{"formula": "intergranular magnesium diffusion along the Σ3(111)[1-10] symmetrical tilt boundary in fcc aluminum", "xc": "DFT-PBEsol", "remark": "the same calculation in r2SCAN missed its lab check", "migration barrier of the Mg_Al–V_Al complex in the [1-10] direction [eV]": 0.58, "migration barrier of the Mg_Al–V_Al complex in the [11-2] direction [eV]": 0.58}